First-principles data

Zr2AlSb2 (P4/nmm) by r2SCAN+rVV10 -> density 6.63 g/cm³, energy above competing phases 149 meV/atom, cohesive energy 4.83 eV/atom, states at Fermi level 0.61 per eV per atom
Ge3SiTe5 (P-3) by r2SCAN+rVV10 -> formation energy -0.07 eV per atom
La2CuNiO5 (C2/c) by r2SCAN+U -> bulk modulus 127 GPa
K2NiP (P-6m2), (11-20) surface, NM calculation by r2SCAN -> surface energy 0.44 J/m²
InSi2Sb (P3) by r2SCAN+rVV10 -> formation energy -0.02 eV per atom
RuNbO5 (P2/c) by r2SCAN+rVV10 -> density 5.83 g/cm³, energy above competing phases 23 meV/atom, cohesive energy 5.94 eV/atom
Sc2NiCu (Amm2) by r2SCAN -> formation energy -0.34 eV per atom
ordered Hf0.5Zr1.5WRe3 (P3m1) by r2SCAN -> theoretical band gap 0.00 eV
Nb2MoTe4 (P4/m) by r2SCAN+rVV10 -> volume 32.1 Å³ per atom
LuSc2V3Ge3 (Immm) by r2SCAN -> formation energy -0.69 eV per atom
ZrMnGe (Pnma) by r2SCAN -> gain of a spin spiral over the lowest collinear order 0.0 meV per magnetic atom, twist of the spin spiral 0 ° per nm, angle from collinear of the spiral's nearest spins that turn 0.00 °, share of a twist's cost that competing couplings take away 20 %
Li2PtO2 (Immm), (001) surface by r2SCAN -> surface energy 0.78 J/m²
Zn3As2 (P42/nmc) by r2SCAN+rVV10 -> formation energy -0.19 eV per atom; vs measured: Zn3As2 (phase not stated): formation enthalpy -32 kcal/mol (298 K)
Ge2TaO6 (Pc) by r2SCAN -> density 7.02 g/cm³, cohesive energy 5.86 eV/atom
TiTaF7 (Pnnm) by r2SCAN+U+rVV10 (remark: the magnetic order is undecided) -> largest atomic moment 0.72 μB, magnetisation 0.10 T, lead of parallel spins over the best other order 0.0 meV per magnetic atom
Zn3ScN3 (R3m) by r2SCAN -> magnetic moment 0.00 μB per atom